## GaInZnSe₃Te in P1, neutral gallium on the tellurium site (GaTe), 35-atom cell
RS-DDH results
computed HOMO-LUMO gap: 0.877 eV
total spin moment per cell: 1 μB
maximum site-projected spin moment: 0.158 μB